Computed values

K2Si2O5 (Cc), gap: G0W0 by G0W0 from r2SCAN => calculated G0W0 direct quasiparticle gap 7.97 eV